First-principles data

Q: What does a search for surface states (r2SCAN+rVV10) give for monoclinic Bi2In4S9 (P21/m, #11)?
A: The calculated extension of empty surface states into the gap from the conduction band edge is 1.15 eV, the calculated extent of occupied surface states into the band gap is 0.00 eV and the calculated total extent of surface states into the band gap is 1.15 eV.

Q: What does G0W0 with spin-orbit coupling give for rhombohedral Bi6MoO12 (R-3, #148)?
A: The calculated band-gap energy is 2.67 eV.

Q: What does r2SCAN+rVV10 give for CuZn2GaTe4 (I-42m)?
A: The volume is 27.6 Å³/atom.

Q: What does r2SCAN meta-GGA give for the (10-10) surface plane of hexagonal Ta3SiC2 (P63/mmc, #194)?
A: The oxygen adsorption energy calculated with the r²SCAN functional is -1.515 eV.